| Formula | System | Theory | Remark | Result |
|---|---|---|---|---|
| hydroxylated bixbyite In2O3(111) with 3.4 bridging OH/nm² | reaction O-SnBr3* + H2O → O-SnBr2(OH)* + HBr (co-reactant's ligand exchange; following O-H* + SnBr4 → O-SnBr3* + HBr; the grafted Sn is bonded to one O and one OH of the surface), 1.78 nm² surface cell | r2SCAN+rVV10 | - | Bader charge of the reacting Sn atom at the transition state 2.21 e; Bader charge of the reacting Br atom at the transition state -0.17 e; Bader charge of the reacting O atom at the transition state -1.21 e; Bader charge of the reacting H atom at the transition state 0.17 e |
| hydroxylated rutile-SnO2(110) carrying 4.7 terminal OH nm⁻² and 4.7 bridging OH nm⁻² | reaction OH* + HCOOH → O2CH* + H2O (surface group's replacement), 1.29 nm² surface cell | r2SCAN+rVV10 | sensitive to the slab's thickness | Bader charge of the reacting Sn atom at the transition state 2.59 e; Bader charge of the reacting H atom at the transition state 0.64 e |